NH₂- and NH-covered beta-phase Si₃N₄(0001) (6.0 and 6.0 per nm², respectively), N atom (in C9H17N2Zr; bonded to 2 C and Zr; accepting an H bond from N; one of 2 alike) of the adsorbed product of the step N-H* + ZrCp(NMe2)3 → N-Zr(C5H5)(NMe2)2* + HNMe2, surface concentration Γ = 0.67 nm⁻² | PBEsol ΔSCF on r²SCAN+rVV10 geometries (remark: its lab check passed, but had no case like this; the product may have lower forms) | N 1s core-electron binding energy (CEBE) from the adsorbate-free substrate's vacuum level on a scale anchored to one measured line: 402.03 eV | ΔBE(N 1s) vs. the substrate peak: 1.48 eV
α-cristobalite SiO2(101) with 4.9 single silanols per nm², N atom (in C10H24MoN3; bonded to C and Mo; accepting an H bond from O; one of 2 alike) of the adsorbed product of the step O-H* + Mo(NtBu)2(NMe2)2 → O-Mo(NtBu)2(NMe2)* + HNMe2, coverage 0.61 per nm² | PBEsol ΔSCF on r²SCAN+rVV10 geometries (remark: its lab check passed, but had no case like this; the product may have lower forms) | N 1s core-electron binding energy (CEBE) from the adsorbate-free substrate's vacuum level on a scale anchored to one measured line: 402.97 eV
bare monoclinic HfO2(-111), N atom (bonded to 2 H and C, and to Hf of the surface; donating an H bond to O) of intact adsorbed aniline, coverage 0.76 per nm² | HSE06 ΔSCF on r²SCAN+rVV10 geometries (remark: its lab check passed, but had no case like this) | N 1s core-electron binding energy (CEBE) from the adsorbate-free substrate's vacuum level on a scale anchored to one measured line: 405.47 eV
bare NiAl(110), N atom (bonded to 2 Ni and 3 Al of the surface) of reacted NF3 (split into N (on Al and Ni) and 3 × F (on Al)), coverage 1.08 per nm² | r²SCAN ΔSCF on r²SCAN+rVV10 geometries (remark: its lab check passed, but had no case like this; other products may be lower) | EB(N 1s) (EF = 0, calibrated to one experimental line): 396.51 eV